[HSE06] NbRuIrCo in Pmmm, orthorhombic, external pressure of 6 GPa: average DOS within approximately ±0.2 eV of the Fermi level = 0.456 states/eV per atom, ⟨vF⟩ = 6.070 10⁵ m/s
[LDA] Ga2AlNP2 in Imm2, orthorhombic, ε_biax = -1% in the (001) plane: volume per atom = 16.1 Å3/atom
[PBEsol] perovskite KZnF3 in Pm-3m, at 10 GPa: theoretical Eg (direct) = 6.393 eV
[r²SCAN] Al2BP2As in P3m1, trigonal, ε_biax = -1% in the (10-10) plane: c = 9.126 Å, D_calc = 3.090 g/cm³, average nearest-neighbor distance = 2.176 Å, shortest bond length from P to its first coordination sphere = 1.959 Å, longest P–X distance (X = first-shell neighbor) = 2.337 Å, perpendicular strain ε⊥ along the (10-10) normal = 0.605 %
[vdW-DF-cx] Ta4Mn in I4/m, tetragonal: average DOS within approximately ±0.2 eV of the Fermi level = 0.835 states/eV per atom
[PBEsol] Bi2Sn3Sb6 in R3m, rhombohedral (remark: without LO-TO splitting): ω_max(Γ) = 140 1/cm
[r2SCAN+D3(BJ)] Sc2S2BrI in Pmm2, orthorhombic: hole effective mass (harmonic mean over directions) = 0.481 m0
[r²SCAN] BaCu2AsP in I4mm, tetragonal: average DOS within approximately ±0.2 eV of the Fermi level = 0.496 states/eV per atom, orientationally averaged unscreened plasma frequency = 4.461 eV, Drude ħω_p (ab-plane component) = 4.822 eV, ħω_p,c = 3.632 eV, direction-averaged ρλ = 14.02 10⁻¹⁶ Ω m², (ρλ)_ab = 12.00 10⁻¹⁶ Ω m²
[HSE06] PdNi2AgIn2 in Cmmm, orthorhombic (remark: without LO-TO splitting): ω_max(Γ) = 239 1/cm
[HSE06] InGa4P2Bi3 in R3m, rhombohedral: theoretical band-gap energy = 0.00 eV
[HSE06] Zr6Cr3IrPt2 in Cmmm (remark: doubtful): enthalpy of formation = -0.41 eV/atom
[MACE-MPA-0 (machine-learned potential)] SrCuGa in P4/nmm, tetragonal: Voigt–Reuss–Hill shear modulus = 11.96 GPa, E_VRH = 29.56 GPa, single-crystal elastic constant C11 = 68.77 GPa, single-crystal elastic constant C12 = 6.22 GPa, single-crystal elastic constant C13 = 11.42 GPa, single-crystal elastic constant C33 = 14.22 GPa
[HSE06] Ti4Ga3Hg in I4/mmm, tetragonal: enthalpy of formation = -0.40 eV/atom
[evGW0@r2SCAN] ScHfTaO6 in P42nm, tetragonal, ε_[100] = +4.5%, uniaxial: theoretical Eg (direct) = 5.534 eV
[HSE06] Sn4Si3Ge3 in Cm: theoretical band-gap energy = 0.51 eV
[PBEsol] In4N2PAs in Pm, monoclinic: average DOS within approximately ±0.2 eV of the Fermi level = 0.161 states/eV per atom